Calculated properties

Formula; Space group; Theory; Formation energy from the elements [eV/atom]; experiment
TbCoGeH₂; P6₃/mmc, no. 194; PBEsol; -0.66; -
Mg₅Al₁₆O₃; I4mm, no. 107; r2SCAN; -0.67; -
CdGaAsS; R3m, no. 160; r²SCAN+rVV10; -0.60; -
α-LaC₂; -; rev-vdW-DF2; -0.24; formation enthalpy -17 kcal/mol (298 K)